Computed values

According to r2SCAN, La2MgP2 (P4/mbm) (remark: metallic, and in good metals electrons carry most of the heat) has a ratio of bulk to shear moduli (K/G) of 1.57, a speed of sound (longitudinal) of 5.11 km/s, a transverse sound velocity of 3.00 km/s, an average sound velocity of 3.32 km/s, a ΘD of 341 K and a κph,min of 0.73 W m⁻¹ K⁻¹.

At the r2SCAN level, EuIn₂Ni (Cmcm) (remark: metallic, and in good metals electrons carry most of the heat) shows a ratio of bulk to shear moduli (K/G) of 1.99, a speed of sound (longitudinal) of 3.48 km/s, a transverse sound velocity of 1.91 km/s, an average sound velocity of 2.13 km/s, a ΘD of 226 K and a κph,min of 0.52 W m⁻¹ K⁻¹.

At the r2SCAN level, Ca₃O₈Ta₂ (C2/c) shows a ratio of bulk to shear moduli (K/G) of 2.79, a speed of sound (longitudinal) of 5.41 km/s, a transverse sound velocity of 2.67 km/s, an average sound velocity of 2.99 km/s, a ΘD of 370 K and a κph,min of 1.0 W m⁻¹ K⁻¹.

According to r2SCAN+rVV10, C₁₆H₈Cl₂N₂O₂S₂ (P1̄) has a ratio of bulk to shear moduli (K/G) of 1.97, a speed of sound (longitudinal) of 4.00 km/s, a transverse sound velocity of 2.20 km/s, an average sound velocity of 2.45 km/s, a ΘD of 326 K and a κph,min of 0.93 W m⁻¹ K⁻¹.

According to r2SCAN, CeCoSb₂ (P4/nmm) (remark: metallic, and in good metals electrons carry most of the heat) has a ratio of bulk to shear moduli (K/G) of 1.12, a speed of sound (longitudinal) of 3.72 km/s, a transverse sound velocity of 2.37 km/s, an average sound velocity of 2.61 km/s, a ΘD of 271 K and a κph,min of 0.58 W m⁻¹ K⁻¹.

At the r2SCAN level, B₂Er₅F₉O₆ (C2/c) shows a ratio of bulk to shear moduli (K/G) of 2.17, a speed of sound (longitudinal) of 5.37 km/s, a transverse sound velocity of 2.87 km/s, an average sound velocity of 3.20 km/s, a ΘD of 428 K and a κph,min of 1.2 W m⁻¹ K⁻¹.

At the r2SCAN level, CuGaTaZn (Pmmm) (remark: metallic, and in good metals electrons carry most of the heat) shows a ratio of bulk to shear moduli (K/G) of 1.90, a speed of sound (longitudinal) of 4.98 km/s, a transverse sound velocity of 2.77 km/s, an average sound velocity of 3.09 km/s, a ΘD of 378 K and a κph,min of 0.99 W m⁻¹ K⁻¹.

According to r2SCAN, BS₅Y₆ (C2/m) (remark: metallic, and in good metals electrons carry most of the heat) has a ratio of bulk to shear moduli (K/G) of 1.50, a speed of sound (longitudinal) of 6.13 km/s, a transverse sound velocity of 3.64 km/s, an average sound velocity of 4.03 km/s, a ΘD of 435 K and a κph,min of 0.98 W m⁻¹ K⁻¹.

At the r2SCAN+U level, CrMn₄O₈ (C2/m) shows a ratio of bulk to shear moduli (K/G) of 1.73, a speed of sound (longitudinal) of 6.37 km/s, a transverse sound velocity of 3.64 km/s, an average sound velocity of 4.04 km/s, a ΘD of 534 K and a κph,min of 1.5 W m⁻¹ K⁻¹.

At the r2SCAN level, Cr₂O₈PbRb₂ (R3̄m) shows a ratio of bulk to shear moduli (K/G) of 2.41, a speed of sound (longitudinal) of 3.72 km/s, a transverse sound velocity of 1.92 km/s, an average sound velocity of 2.15 km/s, a ΘD of 254 K and a κph,min of 0.66 W m⁻¹ K⁻¹.

According to r2SCAN, Y3Sc2Al3O12 (Ia-3d) has a ratio of bulk to shear moduli (K/G) of 1.87, a speed of sound (longitudinal) of 8.12 km/s, a transverse sound velocity of 4.54 km/s, an average sound velocity of 5.05 km/s, a ΘD of 662 K and a κph,min of 1.9 W m⁻¹ K⁻¹.

At the r2SCAN+rVV10 level, FeNbSe2 (P21/c) (remark: metallic, and in good metals electrons carry most of the heat) shows a ratio of bulk to shear moduli (K/G) of 2.03, a speed of sound (longitudinal) of 3.32 km/s, a transverse sound velocity of 1.81 km/s, an average sound velocity of 2.02 km/s, a ΘD of 220 K and a κph,min of 0.52 W m⁻¹ K⁻¹.

According to r2SCAN+U, Cr₂O₈RhW (Cmmm) has a ratio of bulk to shear moduli (K/G) of 2.14, a speed of sound (longitudinal) of 7.44 km/s, a transverse sound velocity of 3.99 km/s, an average sound velocity of 4.46 km/s, a ΘD of 608 K and a κph,min of 1.8 W m⁻¹ K⁻¹.

At the r2SCAN+rVV10 level, C₄H₇K₃O₁₂P₂ (P1̄) shows a ratio of bulk to shear moduli (K/G) of 2.64, a speed of sound (longitudinal) of 3.84 km/s, a transverse sound velocity of 1.93 km/s, an average sound velocity of 2.16 km/s, a ΘD of 282 K and a κph,min of 0.82 W m⁻¹ K⁻¹.

At the r2SCAN level, IrLa₂Zn₂ (C2/m) (remark: metallic, and in good metals electrons carry most of the heat) shows a ratio of bulk to shear moduli (K/G) of 2.89, a speed of sound (longitudinal) of 3.28 km/s, a transverse sound velocity of 1.60 km/s, an average sound velocity of 1.79 km/s, a ΘD of 184 K and a κph,min of 0.43 W m⁻¹ K⁻¹.

At the r2SCAN level, pyrite-type RhSe₂ (Pa3̄) (remark: metallic, and in good metals electrons carry most of the heat) shows a ratio of bulk to shear moduli (K/G) of 2.22, a speed of sound (longitudinal) of 5.02 km/s, a transverse sound velocity of 2.66 km/s, an average sound velocity of 2.97 km/s, a ΘD of 335 K and a κph,min of 0.82 W m⁻¹ K⁻¹.

According to r2SCAN, HfZn₄Zr (F4̄3m) (remark: metallic, and in good metals electrons carry most of the heat) has a ratio of bulk to shear moduli (K/G) of 1.58, a speed of sound (longitudinal) of 4.92 km/s, a transverse sound velocity of 2.88 km/s, an average sound velocity of 3.19 km/s, a ΘD of 375 K and a κph,min of 0.92 W m⁻¹ K⁻¹.

At the r2SCAN level, NaNbO₂ (P6₃/mmc) shows a ratio of bulk to shear moduli (K/G) of 1.45, a speed of sound (longitudinal) of 7.44 km/s, a transverse sound velocity of 4.46 km/s, an average sound velocity of 4.93 km/s, a ΘD of 662 K and a κph,min of 1.9 W m⁻¹ K⁻¹.

According to r2SCAN, In₂SbTi₈ (C2/m) (remark: metallic, and in good metals electrons carry most of the heat) has a ratio of bulk to shear moduli (K/G) of 2.05, a speed of sound (longitudinal) of 5.42 km/s, a transverse sound velocity of 2.95 km/s, an average sound velocity of 3.29 km/s, a ΘD of 371 K and a κph,min of 0.91 W m⁻¹ K⁻¹.

According to r2SCAN, Ti5MnRh4 (P4/mmm) (remark: metallic, and in good metals electrons carry most of the heat) has a ratio of bulk to shear moduli (K/G) of 2.67, a speed of sound (longitudinal) of 5.99 km/s, a transverse sound velocity of 2.99 km/s, an average sound velocity of 3.36 km/s, a ΘD of 411 K and a κph,min of 1.1 W m⁻¹ K⁻¹.

At the r2SCAN level, Ni2RhGa (P4/mmm) (remark: metallic, and in good metals electrons carry most of the heat) shows a ratio of bulk to shear moduli (K/G) of 2.99, a speed of sound (longitudinal) of 5.45 km/s, a transverse sound velocity of 2.62 km/s, an average sound velocity of 2.94 km/s, a ΘD of 381 K and a κph,min of 1.1 W m⁻¹ K⁻¹.

At the r2SCAN level, MoTiV (P3m1) (remark: metallic, and in good metals electrons carry most of the heat) shows a ratio of bulk to shear moduli (K/G) of 2.82, a speed of sound (longitudinal) of 5.93 km/s, a transverse sound velocity of 2.91 km/s, an average sound velocity of 3.27 km/s, a ΘD of 393 K and a κph,min of 1.1 W m⁻¹ K⁻¹.

At the r2SCAN level, Al₃Ge₂IrLa₃ (P6̄2m) (remark: metallic, and in good metals electrons carry most of the heat) shows a ratio of bulk to shear moduli (K/G) of 1.78, a speed of sound (longitudinal) of 4.58 km/s, a transverse sound velocity of 2.60 km/s, an average sound velocity of 2.89 km/s, a ΘD of 304 K and a κph,min of 0.68 W m⁻¹ K⁻¹.

According to r2SCAN+rVV10, AsBaMgPSr (Cmc2₁) has a ratio of bulk to shear moduli (K/G) of 1.63, a speed of sound (longitudinal) of 4.29 km/s, a transverse sound velocity of 2.49 km/s, an average sound velocity of 2.77 km/s, a ΘD of 267 K and a κph,min of 0.54 W m⁻¹ K⁻¹.

According to r2SCAN+rVV10, Ba₆BiI₃Te₂ (C2/m) (remark: metallic, and in good metals electrons carry most of the heat) has a ratio of bulk to shear moduli (K/G) of 1.88, a speed of sound (longitudinal) of 2.97 km/s, a transverse sound velocity of 1.66 km/s, an average sound velocity of 1.84 km/s, a ΘD of 156 K and a κph,min of 0.28 W m⁻¹ K⁻¹.

According to r2SCAN, GaRh₃Sr₂ (R3̄m) (remark: metallic, and in good metals electrons carry most of the heat) has a ratio of bulk to shear moduli (K/G) of 2.47, a speed of sound (longitudinal) of 4.44 km/s, a transverse sound velocity of 2.28 km/s, an average sound velocity of 2.55 km/s, a ΘD of 284 K and a κph,min of 0.70 W m⁻¹ K⁻¹.

At the r2SCAN level, MgO₄Se (Pnma) shows a ratio of bulk to shear moduli (K/G) of 1.53, a speed of sound (longitudinal) of 5.74 km/s, a transverse sound velocity of 3.39 km/s, an average sound velocity of 3.76 km/s, a ΘD of 483 K and a κph,min of 1.3 W m⁻¹ K⁻¹.

According to r2SCAN, Hf₃Rh₅ (Pbam) (remark: metallic, and in good metals electrons carry most of the heat) has a ratio of bulk to shear moduli (K/G) of 2.90, a speed of sound (longitudinal) of 4.76 km/s, a transverse sound velocity of 2.31 km/s, an average sound velocity of 2.60 km/s, a ΘD of 306 K and a κph,min of 0.82 W m⁻¹ K⁻¹.

At the r2SCAN level, HfCoBC (P4/nmm) (remark: metallic, and in good metals electrons carry most of the heat) shows a ratio of bulk to shear moduli (K/G) of 1.84, a speed of sound (longitudinal) of 6.44 km/s, a transverse sound velocity of 3.61 km/s, an average sound velocity of 4.02 km/s, a ΘD of 550 K and a κph,min of 1.6 W m⁻¹ K⁻¹.

At the r2SCAN+rVV10 level, C17H16N4 (Pc) shows a ratio of bulk to shear moduli (K/G) of 2.17, a speed of sound (longitudinal) of 3.81 km/s, a transverse sound velocity of 2.04 km/s, an average sound velocity of 2.27 km/s, a ΘD of 322 K and a κph,min of 0.99 W m⁻¹ K⁻¹.

According to r2SCAN+rVV10, C₁₄H₁₂CoN₄ (C2/c) has a ratio of bulk to shear moduli (K/G) of 1.68, a speed of sound (longitudinal) of 4.57 km/s, a transverse sound velocity of 2.63 km/s, an average sound velocity of 2.92 km/s, a ΘD of 393 K and a κph,min of 1.1 W m⁻¹ K⁻¹.

At the r2SCAN level, YCu2AlGe (I4mm) (remark: metallic, and in good metals electrons carry most of the heat) shows a ratio of bulk to shear moduli (K/G) of 2.05, a speed of sound (longitudinal) of 5.29 km/s, a transverse sound velocity of 2.88 km/s, an average sound velocity of 3.21 km/s, a ΘD of 372 K and a κph,min of 0.93 W m⁻¹ K⁻¹.